Computed values

formula, space group, system, method, remark, result
beta-gallium oxide, C2/m, "pair made of Li replacing Ga and Zr replacing Ga (LiGa–ZrGa), charge +1, spin 1, on the Ga site with 4 O at a mean 1.84 Å and the Ga site with 6 O at a mean 2.00 Å, about C1 symmetry, nucleus: Zr with 6 O at 2.03 to 2.17 Å, part of the defect, 4.85 Å from the atom with the most spin", DD-PBE0 on HSE06 geometries, "the sign means little, as η is near 1", quadrupole coupling eQVzz/h of ⁹¹Zr -35.9 MHz
zircon (ZrSiO4), -, "pair made of Y replacing Zr and an O monovacancy (YZr–VO), charge 0, spin 1/2, about Cs symmetry, nucleus: Zr with 7 O at 2.08 to 2.25 Å, 3.14 Å from the atom with the most spin", HSE06, this charge is never the stable one, quadrupole coupling eQVzz/h of ⁹¹Zr -46.1 MHz; field-gradient asymmetry η 0.12; net spin on the atom (in its Voronoi cell) 0.047 electrons; net s spin on the atom (in its PAW sphere) 0.001 electrons; net p spin on the atom (in its PAW sphere) 0.001 electrons; net d spin on the atom (in its PAW sphere) 0.016 electrons
HZO (HfZrO4), Pc, "pair made of W replacing Hf and an O monovacancy (WHf–VO), polar orthorhombic phase, Hf and Zr in alternate (001) planes, charge -1, spin 1/2, on the O site with 1 Hf and 2 Zr at a mean 2.11 Å, about C1 symmetry, nucleus: Zr with 6 O at 2.02 to 2.27 Å, 3.1 Å from the atom with the most spin", DD-PBE0 on HSE06 geometries, "not checked against measurements; this charge is never the stable one; the ground state is unsure; the sign means little, as η is near 1", quadrupole coupling eQVzz/h of ⁹¹Zr -23.6 MHz
monoclinic ZrO2, P21/c, "F on O's site next to Y on Zr's site, charge +1, spin 1/2, on the O site with 3 Zr at a mean 2.09 Å, about C1 symmetry, nucleus: Zr with 7 O at 2.05 to 2.28 Å, 2.18 Å from the atom with the most spin", HSE06, -, quadrupole coupling eQVzz/h of ⁹¹Zr 20.3 MHz; field-gradient asymmetry η 0.63; net spin on the atom (in its Voronoi cell) -0.014 electrons; net s spin on the atom (in its PAW sphere) -0.002 electrons; net p spin on the atom (in its PAW sphere) -0.001 electrons; net d spin on the atom (in its PAW sphere) -0.011 electrons
MgO, Fm-3m, "Zr on Mg's site, charge +1, spin 1/2, about D4h symmetry, nucleus: Zr with 6 O at 2.10 to 2.18 Å, part of the defect and with the most spin", DD-PBE0 on HSE06 geometries, not checked against measurements, quadrupole coupling eQVzz/h of ⁹¹Zr -15.3 MHz
alpha-alumina, -, "pair made of N replacing O and Zr replacing Al (NO–ZrAl), charge +1, spin 1/2, about C1 symmetry, nucleus: Zr with 5 O at 1.97 to 2.17 Å and 1 N at 2.18 Å, part of the defect, 2.18 Å from the atom with the most spin", r2SCAN on HSE06 geometries, -, quadrupole coupling eQVzz/h of ⁹¹Zr -39.3 MHz; net spin on the atom (in its Voronoi cell) 0.014 electrons
2H-aluminum nitride, -, "pair made of Zr replacing Al and a N self-interstitial (Zr_Al–N_i), charge +1, spin 1/2, about C1 symmetry, nucleus: Zr with 6 N at 2.03 to 2.66 Å, part of the defect, 2.06 Å from the atom with the most spin", HSE06, -, quadrupole coupling eQVzz/h of ⁹¹Zr 43.0 MHz; field-gradient asymmetry η 0.56; net spin on the atom (in its Voronoi cell) -0.013 electrons; net s spin on the atom (in its PAW sphere) -0.002 electrons; net p spin on the atom (in its PAW sphere) 0.001 electrons; net d spin on the atom (in its PAW sphere) -0.015 electrons